According to LC-ωPBE-D3(BJ)/SMD//B3LYP-D4 with no outer waters, the aqueous conversion of [Ce(H2PO4)2(H2O)6]⁺ (square antiprismatic, doublet, ligand bound by 2 phosphoryl O, protonated at phosphoryl O ×4) to [Ce(H2PO4)2(H2O)5]⁺ (pentagonal bipyramidal, doublet, ligand bound by 2 phosphoryl O, protonated at phosphoryl O ×4) (balanced by liquid water; ligand, in any protonation state: phosphate) (remark: not checked against measurements) has a standard Gibbs energy difference (products − reactants) at 25 °C of 14.9 kJ/mol.